Simulation summary

| Compound | Space group | Theory | Result |
|---|---|---|---|
| B2Al4As5P | P3m1 | DFT-r2SCAN | second-order elastic constant C13 39.60 GPa; second-order elastic constant C33 225.9 GPa; second-order elastic constant C44 43.48 GPa; Voigt-Reuss-Hill Poisson ratio ν_VRH 0.245; Vickers hardness (empirical model) 8.169 GPa; longitudinal sound velocity v_l (polycrystalline) 6.486 km/s |
| LiLa2AgO2S2 | P-4m2 | DFT-PBEsol | second-order elastic constant C13 51.11 GPa; second-order elastic constant C33 98.81 GPa; second-order elastic constant C44 34.90 GPa; Voigt-Reuss-Hill Poisson ratio ν_VRH 0.278; longitudinal sound velocity v_l (polycrystalline) 4.759 km/s; S-wave velocity of the polycrystalline material 2.640 km/s |